Calculated properties

[r²SCAN-D4/SMD//B3LYP-D4] HCl-assisted oxidation by H2O2 in water of the Si-Ge bond in a SiH2(OH)-GeH3 cluster representing SiGe, nonconcerted oxidation, 3 additional explicit H₂O, 1 M preformed etchant complex (remark: this method missed its lab check): relative Gibbs energy of the pre-reactive complex (25 °C, separated reactants as zero) = 16.1 kJ mol⁻¹, free energy of TS1 with respect to the isolated reactants at 25 °C (Si–O formation with 2 H transfers) = 47.2 kJ mol⁻¹, ΔG(separated reactants → intermediate adduct) at 25 °C = 39.3 kJ mol⁻¹, Gibbs energy of the second transition state relative to the separated reactants, Ge-O forms, Si-Ge breaks, O-O breaks and 2 H transfers, 25 °C = 40.6 kJ mol⁻¹, G_rel of the product complex (25 °C, reference: infinitely separated reactants) = -448.3 kJ mol⁻¹
[ωB97M-V/SMD//B3LYP-D4] wet-etch step in which aqueous OH⁻ breaks the Zr-O bond of the ZrO2 cluster model Zr(OH)3-OZr(OH)3, 1 extra explicit H2O, 1 M etchant, hydrolysis (remark: this method missed its lab check; includes the metal's uptake of water; the metal may hold too few waters; with so few waters the separated reactants lie too high, so the etchant seems too reactive; forms with a further bridge, which can be much lower, were left out): relative Gibbs energy of the pre-reactive complex (25 °C, separated reactants as zero) = -95.3 kJ mol⁻¹, free energy change from the separate reactants to the Zr-O bond-breaking transition state at 25 °C = -38.8 kJ mol⁻¹, G_rel of the product complex (25 °C, reference: infinitely separated reactants) = -40.5 kJ mol⁻¹
[r²SCAN-D4/SMD//B3LYP-D4] the aqueous oxidation of the Si-Si bond of SiH3-SiH3 (a cluster model of silicon) by H2O2, 1 further explicit water, etchant at 1 mol/L, one-step oxidation (remark: this method missed its lab check): relative Gibbs energy of the pre-reactive complex (25 °C, separated reactants as zero) = 27.4 kJ mol⁻¹, Gibbs energy of the transition state relative to the separated reactants (2 Si-O bonds form, Si-Si breaks and O-O breaks, 25 °C) = 113.5 kJ mol⁻¹, G_rel of the product complex (25 °C, reference: infinitely separated reactants) = -467.0 kJ mol⁻¹
[r²SCAN-D4/SMD//B3LYP-D4] HF-induced Si–Si bond scission in the silicon model cluster SiH2(SiH3)–SiH3 in the aqueous phase, 4 additional explicit water molecules, 1 M etchant, direct pathway without adduct formation (remark: this method missed its lab check): relative Gibbs energy of the pre-reactive complex (25 °C, separated reactants as zero) = 30.2 kJ mol⁻¹, Gibbs energy at 25 °C of the activated complex (forming Si···F, breaking Si···Si, transfer of 3 H) minus that of the isolated reactants = 106.0 kJ mol⁻¹, G_rel of the product complex (25 °C, reference: infinitely separated reactants) = -29.5 kJ mol⁻¹
[ωB97M-V/C-PCM//B3LYP-D4] reaction in which H2O2 in water oxidizes the indium–arsenic bond of the InAs model cluster In(OH)2(H2O)-AsH2, multi-step oxidation in 1 M etchant, no added explicit water molecules (remark: this method missed its lab check; includes the metal's uptake of water; the metal may hold too few waters): relative Gibbs energy of the pre-reactive complex (25 °C, separated reactants as zero) = -0.3 kJ mol⁻¹, Gibbs free energy of Int-1 referenced to reactants at infinite separation, bond whole, oxidant cleaved, no new group besides water on the metal, T = 25 °C = -199.7 kJ mol⁻¹, Gibbs energy of the second intermediate relative to the separated reactants, with the bond intact and no new group other than water on the metal after the oxidant has split, 25 °C = -226.0 kJ mol⁻¹, ΔG(isolated reactants → TS3) at 25 °C with the In-O bond forming in TS3 = -218.3 kJ mol⁻¹, Gibbs energy of the third intermediate relative to the separated reactants (with the bond whole and a new group other than water on the metal after the oxidant has split, 25 °C) = -239.5 kJ/mol, relative Gibbs energy of TS4 (In-As bond breaking, 25 °C, separated reactants set to zero) = -221.6 kJ mol⁻¹
[LC-ωPBE-D3(BJ)/SMD//B3LYP-D4] the aqueous oxidation of the Ge-H bond of Ge(SiH3)3-H (a cluster model of SiGe) by H2O2 with F⁻, 3 further explicit waters, etchant at 1 mol/L, its parts already together, one-step oxidation (remark: this method missed its lab check): relative Gibbs energy of the pre-reactive complex (25 °C, separated reactants as zero) = 18.6 kJ mol⁻¹, GTS − G_reactants (separated reactants) for forming Ge-O and H-O, breaking Ge-H and O-O and transferring H, at 25 °C = 181.2 kJ mol⁻¹, G_rel of the product complex (25 °C, reference: infinitely separated reactants) = -324.6 kJ mol⁻¹
[PBE0-D3(BJ)/SMD//B3LYP-D4] etch reaction in which HF in water breaks the Zn-O bond of Zn(OH)(H2O)2-OGa(OH)2(H2O) (a cluster mimicking IGZO, ITO or another oxide of In, Ga, Zn or Sn), microsolvated by 3 extra waters, 1 mol/L etchant, metal binds the entering ligand first (remark: this method missed its lab check; includes the metal's uptake of water; the metal may hold too few waters; forms with a further bridge, which can be much lower, were left out): relative Gibbs energy of the pre-reactive complex (25 °C, separated reactants as zero) = -33.6 kJ mol⁻¹, free energy at 25 °C of the intermediate with the bond unbroken and a new non-aqua ligand on the metal centre, relative to the isolated reactants = -27.8 kJ mol⁻¹, Gibbs free energy change ΔG on going from the separated reactants to the second TS (Zn–O scission) at 25 °C = -1.3 kJ mol⁻¹, G_rel of the product complex (25 °C, reference: infinitely separated reactants) = -22.3 kJ mol⁻¹
[r²SCAN-D4/SMD//B3LYP-D4] wet-etch step in which aqueous OH⁻ breaks the Al-N bond of the AlN cluster model AlCl2(H2O)-NH2, 3 more waters included explicitly, 1 mol dm⁻³ etchant, proceeds by hydrolysis (remark: this method missed its lab check; includes the metal's uptake of water; the metal may hold too few waters): relative Gibbs energy of the pre-reactive complex (25 °C, separated reactants as zero) = -54.1 kJ mol⁻¹, free energy change from the separate reactants to the Al-N bond-breaking transition state at 25 °C = -23.5 kJ mol⁻¹, G_rel of the product complex (25 °C, reference: infinitely separated reactants) = -60.2 kJ mol⁻¹
[r²SCAN-D4/SMD//B3LYP-D4] cleavage of the Si–Si bond in the Si cluster model Si(SiH3)(OH)2-SiH3 by aqueous HF2⁻, with 4 extra explicit water molecules and 1 M etchant, via an associative route (remark: this method missed its lab check): relative Gibbs energy of the pre-reactive complex (25 °C, separated reactants as zero) = 3.5 kJ mol⁻¹, ΔG at 25 °C from the separated reactants to the first transition state (Si–F bond formation with hydrogen transfer) = 38.4 kJ mol⁻¹, ΔG for forming the first intermediate, an adduct, from the separate reactants at 25 °C = 23.0 kJ mol⁻¹, relative Gibbs energy of TS2 (2 H transfers, 25 °C, separated reactants = 0) = 31.2 kJ mol⁻¹, free energy of intermediate 2 (an adduct) with respect to the isolated reactants at 25 °C = 30.0 kJ mol⁻¹, Gibbs free energy of TS3 relative to separated reactants (Si–Si cleavage, 25 °C) = 45.2 kJ mol⁻¹
[PBE0-D3(BJ)/SMD//B3LYP-D4] Ga(OH)2(H2O)-NHGa(OH)2(H2O) + H2O2(aq) Ga-N bond-cleavage step without O-O scission, on a cluster model of GaN, microsolvated by 3 extra waters, 1 mol/L etchant, metal binds the entering ligand first (remark: this method missed its lab check; includes the metal's uptake of water; the metal may hold too few waters; forms with a further bridge, which can be much lower, were left out): relative Gibbs energy of the pre-reactive complex (25 °C, separated reactants as zero) = -13.2 kJ mol⁻¹, free energy at 25 °C of the intermediate with the bond unbroken and a new non-aqua ligand on the metal centre, relative to the isolated reactants = -4.8 kJ mol⁻¹, G_rel of the product complex (25 °C, reference: infinitely separated reactants) = -11.0 kJ mol⁻¹
[ωB97M-V/C-PCM//B3LYP-D4] Si-O bond-breaking step in wet etching of SiO2 (modeled by the SiF3-OSi(OH)3 cluster) by liquid water, neat H₂O, associative path, 2 added explicit H₂O (remark: this method missed its lab check): relative Gibbs energy of the pre-reactive complex (25 °C, separated reactants as zero) = 8.7 kJ mol⁻¹, Gibbs energy of activation Δ‡G for TS1 measured from the isolated reactants (formation of the Si-O bond, 25 °C) = 24.5 kJ mol⁻¹, ΔG for forming the first intermediate, an adduct, from the separate reactants at 25 °C = 9.6 kJ mol⁻¹, Gibbs free energy change from the isolated reactants to the second transition state (hydrogen transfer) at 25 °C = 18.2 kJ mol⁻¹, free energy of intermediate 2 (an adduct) with respect to the isolated reactants at 25 °C = 19.8 kJ mol⁻¹, ΔG(TS3, H transfer) vs. separated reactants at 25 °C = 36.1 kJ mol⁻¹
[LC-ωPBE-D3(BJ)/SMD//B3LYP-D4] Ge-Si bond-breaking step in wet etching of SiGe (modeled by the GeH2(SiH3)-SiH3 cluster) by liquid water, neat H₂O, direct path not via an adduct, 6 added explicit H₂O (remark: this method missed its lab check): relative Gibbs energy of the pre-reactive complex (25 °C, separated reactants as zero) = 15.1 kJ mol⁻¹, intermediate free energy referenced to the free reactants (bond broken, entering group bonded to the centre, 25 °C) = 199.1 kJ mol⁻¹, G_rel of the product complex (25 °C, reference: infinitely separated reactants) = 33.5 kJ mol⁻¹
[ωB97M-V/SMD//B3LYP-D4] aqueous cleavage of the Si-Si bond of Si(OH)3-SiH2PH2 (a cluster model of phosphorus-doped silicon) by HF, with 3 extra explicit water molecules and 1 M etchant, via an associative route (remark: this method missed its lab check): relative Gibbs energy of the pre-reactive complex (25 °C, separated reactants as zero) = 23.7 kJ mol⁻¹, Gibbs energy of activation Δ‡G for TS1 measured from the isolated reactants (formation of the Si-F bond, 25 °C) = 54.8 kJ mol⁻¹, ΔG for forming the first intermediate, an adduct, from the separate reactants at 25 °C = 38.3 kJ mol⁻¹, ΔG‡ of TS2 (Si–Si scission, 25 °C) measured from the separated reactants = 76.0 kJ mol⁻¹, ΔG(separated reactants → Int2) at 25 °C, with the bond cleaved and a new substituent on the central atom = 55.2 kJ mol⁻¹, ΔG(TS3, H transfer) vs. separated reactants at 25 °C = 55.5 kJ mol⁻¹
[r²SCAN-D4/SMD//B3LYP-D4] OH⁻ attack on Si(SiH3)3-H (a cluster representing silicon) with Si–H cleavage in water, 1 M etchant, no further explicit water, associative path (remark: this method missed its lab check; with so few waters the separated reactants lie too high, so the etchant seems too reactive): relative Gibbs energy of the pre-reactive complex (25 °C, separated reactants as zero) = 15.0 kJ mol⁻¹, ΔG(separated reactants → intermediate adduct) at 25 °C = -19.8 kJ mol⁻¹, Gibbs free energy of TS2 (Si–H bond cleavage with H transfer) relative to the separated reactants at 25 °C = 22.3 kJ mol⁻¹, G_rel of the product complex (25 °C, reference: infinitely separated reactants) = -82.0 kJ mol⁻¹
[r²SCAN-D4/SMD//B3LYP-D4] H3PO4 attack on a Si(OSiH3)(OH)2-OSiH3 cluster representing SiO2 with Si–O bond rupture in aqueous medium, with 6 extra explicit water molecules and 1 M etchant, via an associative route (remark: this method missed its lab check): relative Gibbs energy of the pre-reactive complex (25 °C, separated reactants as zero) = 16.4 kJ mol⁻¹, Gibbs energy of activation Δ‡G for TS1 measured from the isolated reactants (formation of the Si-O bond, 25 °C) = 62.5 kJ mol⁻¹, ΔG for forming the first intermediate, an adduct, from the separate reactants at 25 °C = 51.9 kJ mol⁻¹, Gibbs free energy change from the isolated reactants to the second transition state (hydrogen transfer) at 25 °C = 66.3 kJ mol⁻¹, free energy of intermediate 2 (an adduct) with respect to the isolated reactants at 25 °C = 61.5 kJ mol⁻¹, free energy of the third transition state (Si-O bond breaking) with respect to the isolated reactants at 25 °C = 65.8 kJ mol⁻¹
[LC-ωPBE-D3(BJ)/SMD//B3LYP-D4] HF2⁻-induced rupture of the Ge–Ge bond in the model germanium cluster Ge(GeH3)3-GeH3 in water with NH4⁺ present, 3 extra explicit H2O, [preassociated etchant] = 1 M, direct route, no adduct (remark: this method missed its lab check): relative Gibbs energy of the pre-reactive complex (25 °C, separated reactants as zero) = 21.0 kJ mol⁻¹, G_rel(TS) referenced to separated reactants, Ge-F bond making, Ge-Ge bond breaking plus H transfer, 25 °C = 184.7 kJ mol⁻¹, G_rel of the product complex (25 °C, reference: infinitely separated reactants) = 58.7 kJ mol⁻¹
[ωB97M-V/C-PCM//B3LYP-D4] the aqueous cleavage of the Hf-O bond of Hf(OH)3-OAl(OH)2(H2O) (a cluster model of doped or mixed HfO2) by H3PO4, 3 further explicit waters, etchant at 1 mol/L, a path on which the metal first binds the new group (remark: this method missed its lab check; includes the metal's uptake of water; the metal may hold too few waters; forms with a further bridge, which can be much lower, were left out): relative Gibbs energy of the pre-reactive complex (25 °C, separated reactants as zero) = -112.2 kJ mol⁻¹, Gibbs energy of activation Δ‡G for TS1 measured from the isolated reactants (formation of the Hf-O bond, 25 °C) = -86.0 kJ mol⁻¹, free energy at 25 °C of the intermediate with the bond unbroken and a new non-aqua ligand on the metal centre, relative to the isolated reactants = -157.5 kJ mol⁻¹, Gibbs free energy change ΔG on going from the separated reactants to the second TS (Hf–O scission) at 25 °C = -111.0 kJ mol⁻¹, G_rel of the product complex (25 °C, reference: infinitely separated reactants) = -149.2 kJ mol⁻¹
[r²SCAN-D4/SMD//B3LYP-D4] the aqueous cleavage of the Mo-O bond of MoO2(OH)-OMoO2OH (a cluster model of MoO3) by water, 1 further explicit water, in pure water, hydrolysis (remark: this method missed its lab check; includes the metal's uptake of water; the metal may hold too few waters; forms with a further bridge, which can be much lower, were left out): relative Gibbs energy of the pre-reactive complex (25 °C, separated reactants as zero) = -6.4 kJ mol⁻¹, Gibbs energy of the transition state relative to the separated reactants (Mo-O breaks and 2 H transfers, 25 °C) = 17.9 kJ/mol, G_rel of the product complex (25 °C, reference: infinitely separated reactants) = 8.9 kJ mol⁻¹
[LC-ωPBE-D3(BJ)/SMD//B3LYP-D4] SiF3-SiH3 + OH⁻ + N(CH3)4⁺ (aqueous Si–Si cleavage, Si cluster model), with 3 extra water molecules treated explicitly, 1 mol L⁻¹ preassembled etchant, via an associative pathway (remark: this method missed its lab check): relative Gibbs energy of the pre-reactive complex (25 °C, separated reactants as zero) = 28.6 kJ mol⁻¹, ΔG for forming the first intermediate, an adduct, from the separate reactants at 25 °C = -75.0 kJ mol⁻¹, ΔG‡ of TS2 (Si–Si scission, 25 °C) measured from the separated reactants = 19.0 kJ mol⁻¹, ΔG(separated reactants → Int2) at 25 °C, with the bond cleaved and a new substituent on the central atom = -3.9 kJ mol⁻¹, ΔG(TS3, 2 H transfers) vs. separated reactants at 25 °C = 0.9 kJ mol⁻¹, G_rel of the product complex (25 °C, reference: infinitely separated reactants) = -177.8 kJ mol⁻¹
[r²SCAN-D4/SMD//B3LYP-D4] aqueous-phase B–O bond scission by H2O in the B(OH)2–OSi(OH)3 cluster model of borosilicate glass, neat H₂O, associative path, 2 added explicit H₂O (remark: this method missed its lab check): relative Gibbs energy of the pre-reactive complex (25 °C, separated reactants as zero) = 5.2 kJ mol⁻¹, Gibbs energy of activation Δ‡G for TS1 measured from the isolated reactants (formation of the B-O bond, 25 °C) = 34.9 kJ mol⁻¹, ΔG for forming the first intermediate, an adduct, from the separate reactants at 25 °C = 33.2 kJ mol⁻¹, relative Gibbs energy of TS2 (3 H transfers, 25 °C, separated reactants = 0) = 57.0 kJ mol⁻¹, free energy of intermediate 2 (an adduct) with respect to the isolated reactants at 25 °C = 50.9 kJ mol⁻¹, ΔG(INT3, adduct) vs. separated reactants at 25 °C = 56.8 kJ mol⁻¹
[LC-ωPBE-D3(BJ)/SMD//B3LYP-D4] aqueous cleavage of the Sn-O bond of Sn(OH)3-OIn(OH)2(H2O) (a cluster model of an oxide of In, Ga, Zn or Sn, such as IGZO or ITO) by F⁻, microsolvated by 3 extra waters, 1 mol/L etchant, metal binds the entering ligand first (remark: this method missed its lab check; includes the metal's uptake of water; the metal may hold too few waters; forms with a further bridge, which can be much lower, were left out): relative Gibbs energy of the pre-reactive complex (25 °C, separated reactants as zero) = -74.0 kJ mol⁻¹, Gibbs energy of activation Δ‡G for TS1 measured from the isolated reactants (formation of the Sn-F bond, 25 °C) = -31.6 kJ mol⁻¹, free energy at 25 °C of the intermediate with the bond unbroken and a new non-aqua ligand on the metal centre, relative to the isolated reactants = -93.6 kJ mol⁻¹, G_rel of the product complex (25 °C, reference: infinitely separated reactants) = -67.2 kJ mol⁻¹
[ωB97M-V/SMD//B3LYP-D4] the aqueous oxidation of the Si-Si bond of Si(SiH3)3-SiH3 (a cluster model of silicon) by H2SO5, 3 further explicit waters, etchant at 1 mol/L, its parts already together, one-step oxidation (remark: this method missed its lab check): relative Gibbs energy of the pre-reactive complex (25 °C, separated reactants as zero) = 32.8 kJ mol⁻¹, ΔG‡ relative to separated reactants for 2 Si-O bonds forming, Si-Si bond breaking, O-O bond breaking and 2 H transfers, 25 °C = 132.6 kJ mol⁻¹, G_rel of the product complex (25 °C, reference: infinitely separated reactants) = -447.7 kJ mol⁻¹
[r²SCAN-D4/SMD//B3LYP-D4] hydrolytic cleavage of the silicon–oxygen bond of the SiO2 model compound Si(OH)3-OSiH3 by H3O⁺ in aqueous acid, with 6 extra explicit water molecules and 1 M etchant, via an associative route (remark: this method missed its lab check; probably too high, as the hydronium must stay beside the bond): relative Gibbs energy of the pre-reactive complex (25 °C, separated reactants as zero) = 11.9 kJ mol⁻¹, Gibbs energy of activation Δ‡G for TS1 measured from the isolated reactants (formation of the Si-O bond, 25 °C) = 56.8 kJ mol⁻¹, ΔG(separated reactants → intermediate adduct) at 25 °C = 50.8 kJ mol⁻¹, Gibbs energy change from the separated reactants to transition state 2 (Si–O bond scission accompanied by 2 hydrogen transfers) at 25 °C = 65.3 kJ mol⁻¹, G_rel of the product complex (25 °C, reference: infinitely separated reactants) = 28.9 kJ mol⁻¹
[DLPNO-CCSD(T)/CBS//B3LYP-D4 plus ωB97M-V/SMD solvation] the aqueous cleavage of the Si-Si bond of Si(SiH3)(OH)2-SiH3 (a cluster model of silicon) by water, 2 further explicit waters, in pure water, direct path with no adduct (remark: this method missed its lab check): relative Gibbs energy of the pre-reactive complex (25 °C, separated reactants as zero) = 11.8 kJ mol⁻¹, ΔG(TS1) vs. separated reactants (Si-O forms, Si-Si breaks, 25 °C) = 112.0 kJ mol⁻¹, intermediate free energy referenced to the free reactants (bond broken, entering group bonded to the centre, 25 °C) = 101.8 kJ mol⁻¹, Gibbs free energy change from the isolated reactants to the second transition state (hydrogen transfer) at 25 °C = 105.4 kJ mol⁻¹, G_rel of the product complex (25 °C, reference: infinitely separated reactants) = -91.5 kJ mol⁻¹
[r²SCAN-D4/SMD//B3LYP-D4] wet-chemical oxidation of silicon by an aqueous NH3/H2O2 mixture as modeled at the Si-Si bond of the SiH(SiH3)F-SiH3 cluster, nonconcerted oxidation, 3 additional explicit H₂O, 1 M preformed etchant complex (remark: this method missed its lab check): relative Gibbs energy of the pre-reactive complex (25 °C, separated reactants as zero) = 19.0 kJ mol⁻¹, ΔG(separated reactants → intermediate adduct) at 25 °C = 0.1 kJ mol⁻¹, G(TS2) − G(separated reactants) at 25 °C (TS2: Si–O formation, Si–Si and O–O cleavage, 2 H transfers) = -3.6 kJ mol⁻¹, G_rel of the product complex (25 °C, reference: infinitely separated reactants) = -508.1 kJ mol⁻¹
[r²SCAN-D4/SMD//B3LYP-D4] reaction of SiF3-H with aqueous H3O⁺ that breaks the Si-H bond by acid hydrolysis, with 3 extra explicit water molecules and 1 M etchant, via an associative route (remark: this method missed its lab check; probably too high, as the hydronium must stay beside the bond): relative Gibbs energy of the pre-reactive complex (25 °C, separated reactants as zero) = 33.4 kJ mol⁻¹, Gibbs energy of the first transition state relative to the separated reactants (2 Si-O bonds form and H transfer, 25 °C) = 84.6 kJ/mol, ΔG(separated reactants → intermediate adduct) at 25 °C = 61.2 kJ mol⁻¹, Gibbs free energy of TS2 (Si–H bond cleavage with H transfer) relative to the separated reactants at 25 °C = 88.3 kJ mol⁻¹, G_rel of the product complex (25 °C, reference: infinitely separated reactants) = -50.6 kJ mol⁻¹
[PBE0-D3(BJ)/SMD//B3LYP-D4] Ge–Ge bond oxidation in GeH2(GeH3)-GeH3 (a germanium cluster model) by H2O2 in aqueous solution, etchant 1 mol/L, concerted oxidation, no added explicit water molecules (remark: this method missed its lab check): relative Gibbs energy of the pre-reactive complex (25 °C, separated reactants as zero) = 20.7 kJ mol⁻¹, G_rel of the product complex (25 °C, reference: infinitely separated reactants) = -319.2 kJ mol⁻¹
[LC-ωPBE-D3(BJ)/SMD//B3LYP-D4] HF attack on an InF2(H2O)-NHIn(OH)2(H2O) cluster representing InN with In–N bond rupture in aqueous medium, microsolvated by 3 extra waters, 1 mol/L etchant, metal binds the entering ligand first (remark: this method missed its lab check; includes the metal's uptake of water; the metal may hold too few waters; forms with a further bridge, which can be much lower, were left out): relative Gibbs energy of the pre-reactive complex (25 °C, separated reactants as zero) = -61.0 kJ mol⁻¹, Gibbs energy of activation Δ‡G for TS1 measured from the isolated reactants (formation of the In-F bond, 25 °C) = -30.1 kJ mol⁻¹, free energy at 25 °C of the intermediate with the bond unbroken and a new non-aqua ligand on the metal centre, relative to the isolated reactants = -75.0 kJ mol⁻¹, Gibbs energy change from the separated reactants to transition state 2 (In–N bond scission accompanied by 2 hydrogen transfers) at 25 °C = 3.1 kJ mol⁻¹, G_rel of the product complex (25 °C, reference: infinitely separated reactants) = -83.2 kJ mol⁻¹
[ωB97M-V/C-PCM//B3LYP-D4] Si–N bond cleavage in Si(NH2)F2-N(SiH3)2 (a silicon nitride cluster model) by HF2⁻ with NH4⁺ in aqueous solution, with 3 extra water molecules treated explicitly, 1 mol L⁻¹ preassembled etchant, via an associative pathway (remark: this method missed its lab check): relative Gibbs energy of the pre-reactive complex (25 °C, separated reactants as zero) = 35.3 kJ mol⁻¹, ΔG for forming the first intermediate, an adduct, from the separate reactants at 25 °C = 5.5 kJ mol⁻¹, Gibbs free energy change from the isolated reactants to the second transition state (hydrogen transfer) at 25 °C = 9.0 kJ mol⁻¹, free energy of intermediate 2 (an adduct) with respect to the isolated reactants at 25 °C = -14.2 kJ mol⁻¹, ΔG(isolated reactants → TS3) at 25 °C with the Si-F bond forming in TS3 = -2.9 kJ mol⁻¹, ΔG(INT3, adduct) vs. separated reactants at 25 °C = -66.0 kJ mol⁻¹
[r²SCAN-D4/SMD//B3LYP-D4] neutral hydrolysis of the Si–C bond of the SiC or SiCO model cluster Si(OH)3-CH2Si(OH)3 in water, neat H₂O, associative path, 3 added explicit H₂O (remark: this method missed its lab check): relative Gibbs energy of the pre-reactive complex (25 °C, separated reactants as zero) = 1.0 kJ mol⁻¹, ΔG(separated reactants → intermediate adduct) at 25 °C = 87.9 kJ mol⁻¹, ΔG‡ of TS2 for Si–C cleavage with 3 H transfers at 25 °C, measured from the separated reactants = 156.7 kJ mol⁻¹, G_rel of the product complex (25 °C, reference: infinitely separated reactants) = -86.3 kJ mol⁻¹
[PBE0-D3(BJ)/SMD//B3LYP-D4] Si-N cleavage reaction in the SiN_x wet etch by aqueous H3PO4 (model cluster Si(OH)3-N(SiH3)2), with 3 extra explicit water molecules and 1 M etchant, via an associative route (remark: this method missed its lab check): relative Gibbs energy of the pre-reactive complex (25 °C, separated reactants as zero) = 8.7 kJ mol⁻¹
[ωB97M-V/SMD//B3LYP-D4] the aqueous oxidation of the Ge-Si bond of Ge(SiH3)(OH)F-SiH3 (a cluster model of SiGe) by peracetic acid, 3 further explicit waters, etchant at 1 mol/L, multistep oxidation (remark: this method missed its lab check): relative Gibbs energy of the pre-reactive complex (25 °C, separated reactants as zero) = 15.6 kJ mol⁻¹, free energy of TS1 with respect to the isolated reactants at 25 °C (Si–O formation with 3 H transfers) = 68.3 kJ mol⁻¹, Gibbs free energy of the intermediate (bond intact) relative to the separated reactants at 25 °C = 42.1 kJ mol⁻¹, Gibbs energy of the second transition state relative to the separated reactants (Ge-O forms, Ge-Si breaks, O-O breaks and 2 H transfers, 25 °C) = 68.6 kJ/mol, G_rel of the product complex (25 °C, reference: infinitely separated reactants) = -448.9 kJ mol⁻¹